First-principles data

Crystal; Symmetry; System; Method; Atomic volume [Å3/atom]
Ti2LaBaO6; P4/mmm, No. 123; at 10 GPa; r2SCAN; 11.9
Zn2HgCdTe4; Pm, No. 6; +1.2% biaxial strain in the (001) plane; r2SCAN; 32.3